Simulation summary

Q: What does r2SCAN meta-GGA give for AlCu4 (I4/m)?
A: The ρλ along the worst axis is 7.67 ×10⁻¹⁶ Ω m².

Task: estimate the r2SCAN meta-GGA result for Ho2Ti3Si4 (P41212).
Answer: ρλ along the worst axis 53.6 ×10⁻¹⁶ Ω m² and transport spin polarization 9 %

Task: estimate the r2SCAN+rVV10 result for Y3Se4 (I4/mmm).
Answer: ρλ along the worst axis 36.8 ×10⁻¹⁶ Ω m²

Task: estimate the r2SCAN meta-GGA result for Ba2AgIn3Sn4 (P-4m2).
Answer: ρλ along the worst axis 144 ×10⁻¹⁶ Ω m²